DFT results

Calculations on CaAl2O4 (C2) with r2SCAN yield a density of 2.92 g/cm³, an energy above competing phases of 38 meV/atom and a cohesive energy of 6.24 eV/atom. Experimentally, CaAl2O4 (P21/c) has a density of 2.98 g/cm³.
With optB88-vdW, we obtain for CaBiI (P21/m) a density of 6.34 g/cm³ and a states at Fermi level of 0.16 per eV per atom.
With r2SCAN, we obtain for HgMnS2 (P-4m2) a density of 5.63 g/cm³, an energy above competing phases of 23 meV/atom and a cohesive energy of 3.06 eV/atom.
With PBEsol, we obtain for Pd2PtH2 (Pbam) a density of 13.28 g/cm³ and a states at Fermi level of 0.272 per eV per atom.
With optB86b-vdW, we obtain for Hg4(BF4)F (P1) a density of 7.44 g/cm³ and an energy above competing phases of 18 meV/atom.
Calculations on ZrNb3Al2C2 (P3m1) with PBEsol yield a density of 6.24 g/cm³ and a states at Fermi level of 0.44 per eV per atom.
With r2SCAN, we obtain for SrZrO3 (R-3c) a density of 5.40 g/cm³, an energy above competing phases of 7 meV/atom and a cohesive energy of 6.79 eV/atom. In experiments on SrZrO3 (Pnma), the density is 5.48 g/cm³.
Calculations on Te2SeO7 (Pmn21) with r2SCAN+rVV10 yield a density of 4.92 g/cm³, an energy above competing phases of 37 meV/atom and a cohesive energy of 3.70 eV/atom. Experiment gives it a density of 4.82 g/cm³ (directly measured density, not X-ray).